Relaxed structures from a DFT study of W substituting for Si at the coincidence interface of Si-terminated CoSi2(111) with N-terminated WC-type TaN(0001)

They can include metastable forms and reference structures, such as a clean host or a free molecule. Learned potentials proposed many of the starting structures, and made any amorphous part.

A periodic cell (Co35N48Si70Ta36), relaxed in r2SCAN with the first 45 atoms held:
189
Lattice="9.3964 3.255 0 -7.5171 6.51 0 -0.7754 0.2275 25.0582" pbc="T T T"
Ta 1.243 6.477 20.294
Ta -1.62 7.061 20.345
Ta -4.402 7.584 20.32
Ta 0.317 9.251 20.282
Ta 0.34 1.654 20.4
Ta -2.516 2.176 20.389
Ta 5.021 3.206 20.403
Ta 2.19 3.766 20.399
Ta -0.641 4.386 20.411
Ta -3.502 4.877 20.402
Ta -6.312 5.417 20.385
Ta 4.037 5.917 20.4
N -1.221 1.073 21.616
N 5.325 4.849 21.649
N 1.466 8.096 21.562
N -2.223 3.815 21.657
N -5.101 4.271 21.656
N -0.349 6.086 21.668
N -5.903 7.038 21.727
N -1.121 8.677 21.718
N 3.455 2.626 21.77
N 0.604 3.313 21.799
N 2.375 5.402 21.755
N -3.159 6.54 21.75
Si 0.085 7.573 22.545
Si -4.241 7.507 22.83
Si 1.646 4.193 22.98
Si -0.588 0.895 23.198
Si -2.207 4.074 23.346
Si 5.314 4.475 23.313
Si 3.679 7.435 23.266
Co -2.213 6.383 23.612
Co -6.064 6.495 23.664
Co 6.92 2.899 23.793
Co 3.489 3.047 23.754
Co 1.75 6.306 23.801
Co -0.223 3.015 23.899
Co -4.011 3.235 24.411
Si -0.274 5.268 24.539
Si -4.089 5.486 24.519
Si 1.522 8.485 24.531
Si -2.158 1.924 24.7
Si 1.625 2.029 24.684
Si 3.479 5.184 24.723
Si -2.314 8.387 24.719
Si -5.269 5.99 0.992
Si -1.433 5.962 0.987
Si 2.286 5.962 1.037
Si 0.428 2.696 1.116
Si 4.161 2.713 1.098
Si 0.354 9.181 1.056
Si 5.977 5.828 1.443
Co -3.361 4.82 1.683
Co 0.392 4.873 1.793
Co 2.253 8.126 1.768
Co -1.473 1.564 1.896
Co 2.297 1.579 1.872
Co 4.081 4.82 1.946
Co -1.525 8.071 1.885
Si 0.404 0.487 2.627
Si -1.477 3.77 2.62
Si -3.391 6.947 2.646
Si 0.373 7.01 2.624
Si 4.089 7.04 2.62
Si 2.207 3.732 2.672
Si 6 3.686 2.7
Si -3.444 4.743 4.094
Si 0.31 4.752 4.142
Si 2.186 8.002 4.126
Si -1.579 1.469 4.205
Si 2.197 1.48 4.18
Si 4.043 4.712 4.229
Si -1.579 7.976 4.191
Co 0.302 0.383 4.913
Co -1.585 3.654 4.909
Co -3.461 6.87 4.943
Co 0.309 6.898 4.927
Co 4.058 6.907 4.903
Co 2.155 3.637 4.962
Co 5.921 3.631 4.971
Si 0.273 2.539 5.704
Si 4.03 2.524 5.73
Si -5.359 5.796 5.697
Si -1.585 5.797 5.715
Si 2.169 5.808 5.71
Si 5.927 5.813 5.697
Si 0.292 9.054 5.695
Si 0.225 0.293 7.209
Si -1.637 3.549 7.22
Si 2.101 3.533 7.246
Si -3.538 6.782 7.248
Si 0.219 6.805 7.235
Si 3.986 6.794 7.215
Si 5.849 3.534 7.254
Co 0.224 2.435 8.01
Co -5.452 5.69 8.001
Co -1.661 5.698 8.049
Co 2.082 5.698 8.027
Co 5.873 5.706 8.008
Co 0.217 8.973 7.994
Co 3.956 2.428 8.056
Si 3.971 4.618 8.729
Si 2.087 1.319 8.829
Si -1.663 1.364 8.807
Si -3.58 4.605 8.769
Si 0.207 4.58 8.81
Si 2.048 7.845 8.8
Si -1.666 7.879 8.792
Si 0.154 8.991 10.238
Si 0.247 2.313 10.252
Si 3.899 2.359 10.342
Si -5.589 5.575 10.254
Si -1.732 5.619 10.304
Si 2.004 5.612 10.305
Si 5.84 5.602 10.288
Co -3.755 4.536 11.034
Co 3.933 4.556 10.952
Co 0.17 4.383 11.128
Co 1.911 7.819 11.138
Co -1.65 7.887 11.082
Co 1.985 1.145 11.179
Co -1.617 1.298 11.168
Si -1.825 3.497 11.633
Si -3.525 6.702 11.624
Si 0.087 6.601 11.651
Si 2.183 3.274 12.018
Si 5.841 3.641 11.987
Si 3.535 6.535 12.052
Si -7.441 6.597 12.196
N -1.159 1.079 13.122
N -6.005 7.118 13.129
N 1.645 8.283 13.117
N -1.297 8.791 13.129
N 0.756 3.393 13.165
N -4.973 4.296 13.189
N 3.371 2.821 13.302
N -2.132 3.804 13.281
N 5.364 4.815 13.268
N 2.627 5.559 13.296
N -0.225 6.092 13.259
N -3.17 6.563 13.285
Ta 0.333 1.722 14.518
Ta -2.463 2.18 14.525
Ta -0.572 4.414 14.509
Ta -3.423 4.899 14.519
Ta -6.205 5.465 14.521
Ta 1.312 6.594 14.534
Ta -1.57 7.112 14.495
Ta -4.416 7.649 14.528
Ta 0.318 9.253 14.498
Ta 4.981 3.261 14.589
Ta 2.216 3.91 14.621
Ta 4.16 5.976 14.617
N -1.235 1.119 16.003
N 0.634 3.309 16.029
N -2.174 3.825 16.003
N -4.986 4.369 16.027
N -0.299 6.009 15.993
N -3.131 6.539 15.994
N -5.951 7.095 16.009
N 1.59 8.184 15.999
N -1.247 8.701 16.002
N 3.436 2.742 16.056
N 5.356 4.89 16.06
N 2.536 5.481 16.064
Ta -6.259 5.449 17.445
Ta 1.255 6.538 17.436
Ta -1.569 7.07 17.428
Ta -4.388 7.611 17.444
Ta 0.319 9.251 17.42
Ta 0.315 1.658 17.454
Ta -2.495 2.196 17.465
Ta 5.016 3.271 17.475
Ta 2.193 3.822 17.485
Ta -0.629 4.367 17.455
Ta -3.441 4.899 17.456
Ta 4.085 5.987 17.491
N 1.565 8.152 18.842
N -1.241 1.116 18.879
N 3.447 2.719 18.903
N 0.619 3.281 18.915
N -2.2 3.822 18.915
N -5.032 4.348 18.912
N 5.328 4.878 18.919
N 2.503 5.423 18.893
N -0.332 5.988 18.864
N -3.147 6.51 18.876
N -5.969 7.061 18.889
N -1.255 8.685 18.865

A periodic cell (Co35N48Si69Ta36W), relaxed in r2SCAN with the first 45 atoms held:
189
Lattice="9.3964 3.255 0 -7.5171 6.51 0 -0.7754 0.2275 25.0582" pbc="T T T"
Ta 1.243 6.477 20.294
Ta -1.62 7.061 20.345
Ta -4.402 7.584 20.32
Ta 0.317 9.251 20.282
Ta 0.34 1.654 20.4
Ta -2.516 2.176 20.389
Ta 5.021 3.206 20.403
Ta 2.19 3.766 20.399
Ta -0.641 4.386 20.411
Ta -3.502 4.877 20.402
Ta -6.312 5.417 20.385
Ta 4.037 5.917 20.4
N -1.221 1.073 21.616
N 5.325 4.849 21.649
N 1.466 8.096 21.562
N -2.223 3.815 21.657
N -5.101 4.271 21.656
N -0.349 6.086 21.668
N -5.903 7.038 21.727
N -1.121 8.677 21.718
N 3.455 2.626 21.77
N 0.604 3.313 21.799
N 2.375 5.402 21.755
N -3.159 6.54 21.75
Si 0.085 7.573 22.545
Si -4.241 7.507 22.83
Si 1.646 4.193 22.98
Si -0.588 0.895 23.198
Si -2.207 4.074 23.346
Si 5.314 4.475 23.313
Si 3.679 7.435 23.266
Co -2.213 6.383 23.612
Co -6.064 6.495 23.664
Co 6.92 2.899 23.793
Co 3.489 3.047 23.754
Co 1.75 6.306 23.801
Co -0.223 3.015 23.899
Co -4.011 3.235 24.411
Si -0.274 5.268 24.539
Si -4.089 5.486 24.519
Si 1.522 8.485 24.531
Si -2.158 1.924 24.7
Si 1.625 2.029 24.684
Si 3.479 5.184 24.723
Si -2.314 8.387 24.719
Si -5.205 6.091 0.991
Si -1.377 6.051 0.99
Si 2.354 6.074 1.032
Si 0.423 9.28 1.049
Si 0.483 2.812 1.104
Si 4.221 2.813 1.091
Si 6.084 5.97 1.46
Co -3.29 4.95 1.703
Co 0.469 4.995 1.786
Co 2.333 8.247 1.767
Co -1.389 1.678 1.893
Co 2.365 1.708 1.861
Co 4.179 4.951 1.926
Co -1.44 8.193 1.875
Si 0.499 0.629 2.625
Si -1.38 3.908 2.628
Si 2.303 3.881 2.64
Si -3.304 7.107 2.615
Si 0.473 7.151 2.607
Si 4.188 7.181 2.632
Si 6.1 3.831 2.689
Si -3.279 4.997 4.09
Si 0.473 5.005 4.125
Si 2.366 8.262 4.114
Si -1.395 1.74 4.189
Si 2.355 1.755 4.162
Si 4.23 5.006 4.207
Si -1.39 8.261 4.179
Co 0.482 0.663 4.918
Co -1.408 3.916 4.91
Co 2.341 3.93 4.931
Co -3.278 7.171 4.889
Co 0.507 7.175 4.897
Co 4.25 7.189 4.919
Co 6.12 3.94 4.966
Si -1.386 6.1 5.63
Si 0.479 2.839 5.712
Si 4.234 2.85 5.676
Si -5.155 6.103 5.666
Si 2.371 6.104 5.714
Si 0.487 9.345 5.688
Si -3.278 2.856 5.756
Si 0.462 0.703 7.209
Si -1.349 3.923 7.193
Si 2.366 3.964 7.212
Si 6.146 3.991 7.235
Si 0.537 7.216 7.189
Si 4.226 7.2 7.204
Si -3.266 7.28 7.165
Co -1.349 6.154 7.908
Co 4.269 2.933 7.986
Co -5.167 6.159 7.97
Co 0.479 9.375 7.992
Co 0.518 2.865 8.065
Co 2.381 6.122 8.055
Co -3.268 2.893 8.153
Si -3.233 5.126 8.396
Si -1.35 1.742 8.835
Si 2.44 1.805 8.793
Si 0.488 5.063 8.781
Si -1.4 8.293 8.76
Si 2.355 8.293 8.78
Si 4.212 5.067 8.865
Si 4.352 3.006 10.214
Si -5.169 6.106 10.22
Si -1.406 6.14 10.177
Si 0.416 9.266 10.241
W 0.586 2.892 10.429
Si 6.139 5.802 10.396
Si 2.348 6.068 10.365
Co -3.307 4.802 10.503
Co 2.7 1.849 11.124
Co 0.357 5.104 11.098
Co -1.501 8.276 11.142
Co 2.287 8.276 11.077
Co -1.272 1.577 11.164
Co 4.27 5.016 11.412
Si -1.593 3.849 11.648
Si -3.227 6.765 11.61
Si 4.291 7.282 11.603
Si 0.765 0.641 11.731
Si 0.364 7.239 11.979
Si 6.441 3.798 12.226
Si 2.103 3.804 12.258
N -0.227 5.989 13.127
N 1.485 8.067 13.112
N -1.304 8.727 13.11
N -1.397 1.054 13.151
N 3.279 2.698 13.246
N 5.305 4.768 13.151
N 0.681 3.243 13.34
N -2.157 3.807 13.28
N -5.02 4.298 13.286
N 2.505 5.239 13.266
N -3.185 6.491 13.285
N -6.082 7.032 13.303
Ta -2.54 2.176 14.549
Ta 4.932 3.196 14.544
Ta -0.617 4.351 14.546
Ta -3.46 4.859 14.544
Ta -6.307 5.375 14.518
Ta 4.062 5.898 14.525
Ta 1.283 6.462 14.535
Ta -1.579 7.044 14.495
Ta -4.448 7.568 14.542
Ta 0.286 9.192 14.506
Ta 0.237 1.629 14.566
Ta 2.165 3.75 14.72
N -1.298 1.075 16.02
N -2.208 3.788 16.025
N -5.038 4.309 16.007
N 5.294 4.851 16.026
N -0.325 5.959 16.007
N -3.153 6.489 16.002
N -5.996 7.032 16.018
N 1.542 8.116 15.994
N -1.282 8.655 15.997
N 3.425 2.667 16.072
N 0.58 3.236 16.087
N 2.506 5.409 16.065
Ta -6.288 5.405 17.443
Ta 1.232 6.496 17.438
Ta -1.592 7.036 17.431
Ta 0.288 9.211 17.422
Ta 0.281 1.613 17.475
Ta -2.533 2.162 17.467
Ta 4.993 3.236 17.466
Ta 2.171 3.777 17.513
Ta -0.658 4.332 17.476
Ta -3.474 4.864 17.461
Ta 4.056 5.95 17.472
Ta -4.413 7.565 17.452
N 1.548 8.127 18.843
N -1.265 1.097 18.882
N 3.44 2.695 18.907
N 0.602 3.259 18.927
N -2.22 3.804 18.919
N -5.048 4.323 18.909
N 5.309 4.859 18.916
N 2.492 5.401 18.895
N -0.344 5.969 18.871
N -3.159 6.488 18.881
N -5.983 7.035 18.895
N -1.27 8.666 18.866

A periodic cell (Co35N48Si69Ta36W), relaxed in r2SCAN with the first 45 atoms held:
189
Lattice="9.3964 3.255 0 -7.5171 6.51 0 -0.7754 0.2275 25.0582" pbc="T T T"
Ta 1.243 6.477 20.294
Ta -1.62 7.061 20.345
Ta -4.402 7.584 20.32
Ta 0.317 9.251 20.282
Ta 0.34 1.654 20.4
Ta -2.516 2.176 20.389
Ta 5.021 3.206 20.403
Ta 2.19 3.766 20.399
Ta -0.641 4.386 20.411
Ta -3.502 4.877 20.402
Ta -6.312 5.417 20.385
Ta 4.037 5.917 20.4
N -1.221 1.073 21.616
N 5.325 4.849 21.649
N 1.466 8.096 21.562
N -2.223 3.815 21.657
N -5.101 4.271 21.656
N -0.349 6.086 21.668
N -5.903 7.038 21.727
N -1.121 8.677 21.718
N 3.455 2.626 21.77
N 0.604 3.313 21.799
N 2.375 5.402 21.755
N -3.159 6.54 21.75
Si 0.085 7.573 22.545
Si -4.241 7.507 22.83
Si 1.646 4.193 22.98
Si -0.588 0.895 23.198
Si -2.207 4.074 23.346
Si 5.314 4.475 23.313
Si 3.679 7.435 23.266
Co -2.213 6.383 23.612
Co -6.064 6.495 23.664
Co 6.92 2.899 23.793
Co 3.489 3.047 23.754
Co 1.75 6.306 23.801
Co -0.223 3.015 23.899
Co -4.011 3.235 24.411
Si -0.274 5.268 24.539
Si -4.089 5.486 24.519
Si 1.522 8.485 24.531
Si -2.158 1.924 24.7
Si 1.625 2.029 24.684
Si 3.479 5.184 24.723
Si -2.314 8.387 24.719
Si -1.418 6.019 0.987
Si 2.305 6.033 1.031
Si -5.247 6.054 0.987
Si 0.373 9.246 1.05
Si 0.435 2.769 1.109
Si 4.172 2.776 1.096
Si 6.001 5.914 1.453
Co -3.337 4.902 1.69
Co 0.413 4.947 1.783
Co 2.283 8.208 1.76
Co -1.459 1.635 1.893
Co 2.306 1.656 1.865
Co 4.105 4.897 1.939
Co -1.5 8.152 1.873
Si 0.423 0.578 2.632
Si -1.451 3.851 2.626
Si -3.366 7.051 2.616
Si 0.412 7.103 2.583
Si 4.122 7.13 2.613
Si 2.232 3.82 2.663
Si 6.021 3.776 2.708
Si -3.388 4.903 4.079
Si 0.358 4.904 4.118
Si 2.251 8.183 4.106
Si -1.546 1.632 4.195
Si 2.228 1.651 4.165
Si 4.085 4.882 4.216
Si -1.532 8.164 4.175
Co 0.339 0.579 4.938
Co -1.531 3.804 4.913
Co -3.42 7.067 4.9
Co 0.38 7.087 4.861
Co 4.133 7.084 4.888
Co 2.196 3.797 4.961
Co 5.956 3.816 5
Si -1.514 5.997 5.585
Si -5.309 5.987 5.665
Si 2.238 5.998 5.65
Si 5.978 5.985 5.749
Si 0.339 9.24 5.687
Si 0.323 2.724 5.764
Si 4.077 2.725 5.756
Si 0.355 7.093 7.139
Si 0.255 0.576 7.231
Si -1.568 3.775 7.191
Si 2.189 3.771 7.229
Si 4.067 7.049 7.168
Si -3.502 7.123 7.178
Si 5.906 3.809 7.282
Co -1.565 6.037 7.842
Co 2.239 5.958 7.949
Co -5.413 5.977 7.97
Co 0.275 9.21 8.001
Co 5.935 5.992 8.145
Co 0.278 2.724 8.171
Co 3.993 2.711 8.17
Si -3.451 4.985 8.396
Si 0.304 4.967 8.476
Si -1.623 8.128 8.811
Si 2.13 8.077 8.779
Si -1.602 1.553 8.864
Si 2.131 1.551 8.883
Si 4.042 4.867 8.887
Si -1.553 5.847 10.111
Si -5.461 5.814 10.23
Si 2.152 5.857 10.218
Si 0.265 9.075 10.243
Si 0.275 2.318 10.443
Si 5.941 5.684 10.402
Co -3.45 4.673 10.504
W 3.887 2.608 10.568
Co 0.309 4.525 10.596
Co -1.554 7.997 11.113
Co -1.603 1.344 11.222
Co 1.982 7.889 11.17
Co 2.092 1.261 11.306
Co 3.972 4.932 11.301
Si -1.681 3.684 11.584
Si -3.376 6.652 11.599
Si 4.161 7.16 11.645
Si 0.161 6.505 11.662
Si 5.904 3.619 12.011
Si 2.013 3.799 12.192
Si -7.457 6.61 12.257
N 1.631 8.259 13.136
N -1.186 1.052 13.172
N 5.328 4.772 13.226
N 2.493 5.283 13.238
N -6.026 7.082 13.166
N -1.268 8.752 13.151
N 3.339 2.75 13.253
N 0.71 3.306 13.329
N -2.114 3.807 13.252
N -5.003 4.31 13.287
N -0.264 6.027 13.259
N -3.164 6.484 13.283
Ta -2.492 2.164 14.506
Ta -0.595 4.375 14.546
Ta -3.43 4.865 14.537
Ta 4.082 5.921 14.533
Ta 1.304 6.537 14.508
Ta -1.567 7.078 14.509
Ta -4.417 7.596 14.518
Ta 0.306 9.216 14.522
Ta 0.314 1.675 14.572
Ta 4.965 3.217 14.577
Ta -6.236 5.419 14.555
Ta 2.201 3.793 14.697
N -1.261 1.095 16.014
N -2.187 3.791 16.013
N -5.008 4.321 16.015
N 5.324 4.872 16.024
N -0.303 5.983 16
N -3.137 6.505 16
N -5.961 7.061 16.029
N 1.574 8.142 16.003
N -1.258 8.676 16.011
N 3.443 2.69 16.075
N 0.613 3.266 16.082
N 2.52 5.44 16.052
Ta 1.248 6.513 17.433
Ta -1.576 7.048 17.433
Ta 0.308 9.227 17.427
Ta 0.302 1.631 17.475
Ta -2.513 2.174 17.458
Ta 5.01 3.251 17.472
Ta 2.187 3.796 17.507
Ta -0.642 4.345 17.471
Ta -3.454 4.873 17.458
Ta -6.268 5.42 17.451
Ta 4.074 5.963 17.472
Ta -4.394 7.582 17.451
N 1.558 8.136 18.845
N -1.253 1.105 18.883
N 3.447 2.704 18.907
N 0.612 3.269 18.925
N -2.208 3.808 18.918
N -5.037 4.33 18.91
N 5.32 4.868 18.916
N 2.5 5.411 18.895
N -0.335 5.976 18.869
N -3.151 6.494 18.881
N -5.972 7.044 18.896
N -1.26 8.673 18.868

A slab (Co35N48Si69Ta36W), relaxed in r2SCAN with the first 45 atoms held:
189
Lattice="9.3964 3.255 0 -7.5171 6.51 0 0 0 36.38" pbc="T T F"
Ta 7.834 2.741 13.385
Ta 1.243 6.477 13.397
Ta -1.62 7.061 13.447
Ta -4.402 7.584 13.423
Ta 0.34 1.654 13.502
Ta 5.021 3.206 13.506
Ta 2.19 3.766 13.502
Ta -0.641 4.386 13.514
Ta -3.502 4.877 13.504
Ta 6.88 5.431 13.491
Ta 4.037 5.917 13.502
Ta 3.084 8.672 13.487
N -1.221 1.073 14.719
N 1.466 8.096 14.665
N -2.223 3.815 14.759
N 5.325 4.849 14.752
N -0.349 6.086 14.77
N -5.903 7.038 14.83
N 4.295 7.526 14.759
N -1.121 8.677 14.821
N 3.455 2.626 14.873
N 0.604 3.313 14.901
N 2.375 5.402 14.858
N -3.159 6.54 14.853
Si 0.085 7.573 15.648
Si -4.241 7.507 15.932
Si 1.646 4.193 16.083
Si -0.588 0.895 16.301
Si -2.207 4.074 16.448
Si 5.314 4.475 16.415
Si 3.679 7.435 16.369
Co -2.213 6.383 16.715
Co -6.064 6.495 16.767
Co 6.92 2.899 16.895
Co 3.489 3.047 16.857
Co 1.75 6.306 16.904
Co -0.223 3.015 17.001
Co 5.385 6.49 17.513
Si -0.274 5.268 17.642
Si -4.089 5.486 17.621
Si 1.522 8.485 17.634
Si -2.158 1.924 17.802
Si 5.203 1.877 17.822
Si 1.625 2.029 17.787
Si 3.479 5.184 17.825
N 1.542 0.548 6.513
N 6.242 2.172 6.504
N 3.427 2.716 6.516
N 0.609 3.262 6.521
N -2.211 3.803 6.524
N 8.124 4.349 6.513
N 5.307 4.886 6.523
N 2.492 5.427 6.514
N -0.333 5.969 6.507
N -3.156 6.51 6.512
N 4.364 7.598 6.519
N 1.545 8.142 6.5
Ta 3.112 1.078 7.578
Ta 0.295 1.626 7.587
Ta 7.812 2.709 7.564
Ta 4.995 3.249 7.584
Ta 2.177 3.792 7.587
Ta -0.644 4.336 7.591
Ta -3.465 4.875 7.592
Ta 6.874 5.423 7.594
Ta 4.058 5.961 7.593
Ta 1.237 6.503 7.567
Ta -1.587 7.045 7.571
Ta 3.113 8.674 7.578
N 1.546 0.539 9.144
N 6.243 2.166 9.133
N 3.429 2.708 9.148
N 8.127 4.347 9.144
N 2.493 5.413 9.145
N -0.334 5.957 9.137
N -3.154 6.499 9.143
N 1.551 8.132 9.128
N 0.609 3.253 9.154
N -2.212 3.794 9.157
N 5.308 4.878 9.156
N 4.368 7.585 9.152
Ta 7.815 2.714 10.536
Ta 1.236 6.502 10.54
Ta -1.587 7.046 10.549
Ta 3.113 1.078 10.553
Ta 0.297 1.63 10.57
Ta 4.996 3.251 10.568
Ta 2.177 3.79 10.571
Ta -0.647 4.336 10.576
Ta -3.468 4.873 10.576
Ta 6.873 5.427 10.578
Ta 4.056 5.958 10.577
Ta 3.114 8.673 10.558
N 1.54 0.534 12.001
N -1.255 1.105 11.991
N 6.249 2.165 11.976
N 3.439 2.707 12.006
N 0.612 3.267 12.024
N -2.214 3.808 12.03
N 5.311 4.867 12.024
N 2.49 5.401 11.996
N -0.342 5.971 11.979
N -3.158 6.495 11.992
N 4.35 7.582 12.02
N 1.55 8.13 11.952
Si -2.169 6.249 19.148
Si 7.143 2.964 19.21
Si -6 6.285 19.156
Si 1.557 6.266 19.192
Si -0.305 3.002 19.27
Si 3.427 3.007 19.254
Si 5.276 6.141 19.613
Co -4.085 5.126 19.858
Co 1.533 8.433 19.932
Co 1.572 1.889 20.037
Co 5.277 1.867 20.04
Co -0.326 5.183 19.955
Co 3.375 5.131 20.094
Co 7.211 5.122 20.056
Si -0.301 0.807 20.797
Si 5.301 4.004 20.849
Si -2.179 4.089 20.78
Si 1.505 4.056 20.817
Si -4.098 7.277 20.792
Si -0.33 7.331 20.779
Si 3.383 7.355 20.779
Si 1.546 1.884 22.349
Si 5.299 1.874 22.346
Si -4.099 5.142 22.251
Si -0.335 5.154 22.299
Si 1.542 8.405 22.286
Si 3.409 5.125 22.375
Si 7.187 5.137 22.358
Co -0.334 0.795 23.094
Co -2.228 4.07 23.061
Co 1.525 4.051 23.111
Co 5.303 4.051 23.117
Co -4.099 7.284 23.084
Co -0.323 7.315 23.079
Co 3.426 7.318 23.061
Si -2.201 6.223 23.842
Si -0.364 2.976 23.866
Si 3.422 2.958 23.868
Si 7.18 2.96 23.861
Si -5.979 6.207 23.865
Si 1.548 6.237 23.851
Si 5.299 6.232 23.853
Si -0.346 0.783 25.388
Si 5.313 4.046 25.412
Si -2.222 4.059 25.378
Si 1.536 4.057 25.399
Si -4.083 7.296 25.386
Si -0.331 7.304 25.389
Si 3.418 7.295 25.379
Co -2.212 6.228 26.143
Co 1.538 6.21 26.15
Co -0.354 2.961 26.182
Co 3.427 2.965 26.183
Co 7.194 2.955 26.16
Co -5.971 6.205 26.18
Co 5.303 6.218 26.154
Si -4.078 5.119 26.943
Si -0.347 5.141 26.95
Si 3.427 5.146 26.948
W 1.54 1.874 27.008
Si 5.32 1.881 26.953
Si 7.163 5.124 26.953
Si 1.546 8.365 26.955
Si -0.374 2.974 28.517
Si 3.456 2.979 28.519
Si 7.202 2.956 28.461
Si -5.97 6.173 28.517
Si -2.222 6.23 28.451
Si 1.536 6.198 28.455
Si 5.301 6.214 28.47
Co 5.318 1.882 29.247
Co -4.078 5.128 29.234
Co -0.353 5.136 29.243
Co 3.418 5.139 29.239
Co 7.171 5.117 29.244
Co 1.549 8.363 29.248
Co 1.542 1.871 29.318
Si -0.355 0.771 29.933
Si -2.222 4.037 29.911
Si 1.534 4.068 29.928
Si 5.295 4.054 29.914
Si -4.071 7.296 29.929
Si -0.335 7.299 29.904
Si 3.436 7.297 29.91

A slab (Co35N48Si69Ta36W), relaxed in r2SCAN with the first 45 atoms held:
189
Lattice="9.3964 3.255 0 -7.5171 6.51 0 0 0 36.38" pbc="T T F"
Ta 7.834 2.741 13.385
Ta 1.243 6.477 13.397
Ta -1.62 7.061 13.447
Ta -4.402 7.584 13.423
Ta 0.34 1.654 13.502
Ta 5.021 3.206 13.506
Ta 2.19 3.766 13.502
Ta -0.641 4.386 13.514
Ta -3.502 4.877 13.504
Ta 6.88 5.431 13.491
Ta 4.037 5.917 13.502
Ta 3.084 8.672 13.487
N -1.221 1.073 14.719
N 1.466 8.096 14.665
N -2.223 3.815 14.759
N 5.325 4.849 14.752
N -0.349 6.086 14.77
N -5.903 7.038 14.83
N 4.295 7.526 14.759
N -1.121 8.677 14.821
N 3.455 2.626 14.873
N 0.604 3.313 14.901
N 2.375 5.402 14.858
N -3.159 6.54 14.853
Si 0.085 7.573 15.648
Si -4.241 7.507 15.932
Si 1.646 4.193 16.083
Si -0.588 0.895 16.301
Si -2.207 4.074 16.448
Si 5.314 4.475 16.415
Si 3.679 7.435 16.369
Co -2.213 6.383 16.715
Co -6.064 6.495 16.767
Co 6.92 2.899 16.895
Co 3.489 3.047 16.857
Co 1.75 6.306 16.904
Co -0.223 3.015 17.001
Co 5.385 6.49 17.513
Si -0.274 5.268 17.642
Si -4.089 5.486 17.621
Si 1.522 8.485 17.634
Si -2.158 1.924 17.802
Si 5.203 1.877 17.822
Si 1.625 2.029 17.787
Si 3.479 5.184 17.825
N 1.541 0.548 6.512
N 6.242 2.172 6.504
N 3.427 2.716 6.515
N 0.608 3.263 6.521
N -2.212 3.804 6.524
N 8.123 4.35 6.513
N 5.307 4.887 6.522
N 2.491 5.427 6.513
N -0.334 5.97 6.507
N -3.156 6.51 6.512
N 4.363 7.599 6.519
N 1.545 8.142 6.5
Ta 3.111 1.079 7.578
Ta 0.294 1.626 7.586
Ta 7.811 2.71 7.564
Ta 4.994 3.25 7.584
Ta 2.177 3.793 7.587
Ta -0.644 4.336 7.591
Ta -3.465 4.875 7.592
Ta 6.874 5.423 7.594
Ta 4.057 5.961 7.593
Ta 1.237 6.504 7.567
Ta -1.587 7.045 7.571
Ta 3.113 8.675 7.578
N 1.546 0.54 9.144
N 6.243 2.166 9.133
N 3.428 2.708 9.148
N 8.127 4.347 9.144
N 2.493 5.414 9.145
N -0.334 5.957 9.137
N -3.154 6.5 9.143
N 1.55 8.132 9.128
N 0.609 3.253 9.154
N -2.212 3.794 9.157
N 5.308 4.878 9.156
N 4.368 7.585 9.152
Ta 7.814 2.714 10.536
Ta 1.236 6.502 10.54
Ta -1.587 7.046 10.549
Ta 3.112 1.078 10.553
Ta 0.297 1.63 10.57
Ta 4.996 3.251 10.568
Ta 2.177 3.79 10.571
Ta -0.648 4.337 10.576
Ta -3.468 4.873 10.576
Ta 6.873 5.427 10.578
Ta 4.056 5.958 10.577
Ta 3.114 8.674 10.558
N 1.54 0.534 12.001
N -1.255 1.105 11.99
N 6.249 2.165 11.976
N 3.439 2.707 12.006
N 0.612 3.267 12.024
N -2.215 3.808 12.03
N 5.311 4.867 12.024
N 2.49 5.401 11.996
N -0.342 5.971 11.979
N -3.158 6.495 11.992
N 4.349 7.582 12.02
N 1.55 8.13 11.952
Si -2.166 6.253 19.149
Si 7.145 2.969 19.211
Si -5.997 6.29 19.153
Si 1.561 6.271 19.193
Si -0.302 3.008 19.269
Si 3.43 3.012 19.25
Si 5.281 6.148 19.615
Co -4.082 5.132 19.86
Co 1.537 8.44 19.931
Co 1.576 1.896 20.032
Co 5.279 1.873 20.04
Co -0.322 5.189 19.955
Co 3.379 5.137 20.094
Co 7.215 5.127 20.058
Si -0.296 0.814 20.794
Si 5.303 4.011 20.849
Si -2.173 4.093 20.783
Si 1.507 4.063 20.814
Si -4.097 7.284 20.787
Si -0.326 7.338 20.776
Si 3.388 7.363 20.781
Si 1.552 1.899 22.338
Si 5.306 1.887 22.347
Si -4.086 5.148 22.255
Si -0.329 5.164 22.3
Si 1.547 8.42 22.285
Si 3.415 5.146 22.377
Si 7.188 5.146 22.364
Co -0.328 0.811 23.086
Co -2.212 4.077 23.066
Co 1.531 4.067 23.103
Co 5.303 4.061 23.119
Co -4.092 7.296 23.073
Co -0.316 7.326 23.072
Co 3.43 7.341 23.063
Si -2.2 6.239 23.84
Si 1.554 6.247 23.85
Si 5.304 6.245 23.846
Si -0.342 2.983 23.88
Si 3.418 2.964 23.855
Si 7.19 2.976 23.858
Si -5.971 6.237 23.851
Si -0.327 0.814 25.389
Si -2.207 4.064 25.377
Si 1.546 4.066 25.397
Si 5.313 4.058 25.409
Si -4.083 7.324 25.381
Si -0.33 7.322 25.381
Si 3.432 7.324 25.38
Co -5.958 6.239 26.148
Co -2.211 6.235 26.14
Co 1.55 6.244 26.149
Co 5.307 6.231 26.148
Co -0.331 2.981 26.208
Co 3.43 2.982 26.155
Co 7.198 2.973 26.158
Si 1.567 1.886 26.946
Si 5.312 1.893 26.938
Si -4.081 5.141 26.938
Si 7.173 5.139 26.942
Si -0.328 5.17 26.939
Si 3.42 5.151 26.947
Si 1.563 8.413 26.951
Si -2.214 6.244 28.443
Si 3.444 2.98 28.453
Si 7.187 2.968 28.455
Si -5.948 6.234 28.452
Si 5.301 6.222 28.451
Si 1.549 6.252 28.452
W -0.328 2.982 28.601
Co 5.312 1.888 29.24
Co -4.091 5.146 29.23
Co 3.434 5.158 29.24
Co 1.563 8.402 29.244
Co 1.594 1.878 29.259
Co 7.152 5.122 29.256
Co -0.334 5.199 29.253
Si -0.325 0.738 29.919
Si 5.267 4.03 29.914
Si -2.27 4.101 29.912
Si 1.615 4.105 29.917
Si -4.039 7.296 29.914
Si 3.433 7.32 29.874
Si -0.325 7.376 29.917
